## surface reaction SiCl3CH3(ad) → CH3(ad) + SiCl3(ad) on Si-terminated MoSi2(10-11) (hexagonal phase)
RPBE//rev-vdW-DF2 results
remark: the reactant is unbound in this method, so this means little
activation barrier from the adsorbed reactant: 2.30 eV